Simulation summary

crystal & symmetry & case & theory & result \\
\hline
RhIn2 & P4/mmm & on the lattice of CoIn2 & GGA-PBEsol & basal-plane resistivity scaling figure of merit (ρ_0λ) 7.995 10⁻¹⁶ Ω m²; c-axis resistivity scaling figure of merit (ρ_0λ) 19.36 10⁻¹⁶ Ω m² \\
orthorhombic Li3RhO4 & Cmmm, orthorhombic & - & GGA-PBEsol & magnetization M 0.00 Bohr magnetons per atom \\
rhombohedral CsRbH2 & R3m, rhombohedral & - & HSE & E_f -0.16 eV per atom \\
NaGaGeS4 & I-4 & - & r²SCAN & average volume per atom 24.2 A^3/atom \\